Calculated properties

- cubic Pt (No. 225), (001) face, 5.9 Å slab: r2SCAN surface energy 2.1 J/m2 [experiment: Pt (Fm-3m): mean surface energy = 2.28 J/m² (solid at melting point)]